Mo(110) (clean surface), reaction SiH3(NiPr2) → SiH2(NiPr2)* + H* (SiH3(NiPr2) = (diisopropylamino)silane) at a full inhibitor layer of aniline (bound by aniline → C6H6N* + ½ H2; 2.6 per nm²), 1.54 nm² cell by rev-vdW-DF2//r2SCAN+rVV10 (remark: not checked against measurements; a product has no bond to the surface, and might desorb; other bonds change too) => final-state energy with products adsorbed, relative to reactants at infinite separation -1.02 eV
CHNH2* → NH2* + CH* on Ru(0001) by rev-vdW-DF2 (remark: not checked against measurements) => energy of reaction with all species adsorbed separately -0.76 eV
H-transfer step from adsorbed CH3CO to the Ir(111) surface, CH3CO* → CH2CO* + H* by rev-vdW-DF2 (remark: not checked against measurements) => energy of reaction with all species adsorbed separately 0.23 eV
the reaction SiBr3Cl* → SiBr2Cl* + Br* on Si-terminated C49-TiSi2(021) (axes a < c < b) by optB88-vdW//rev-vdW-DF2 (remark: not checked against measurements) => energy of reaction with all species adsorbed separately -1.31 eV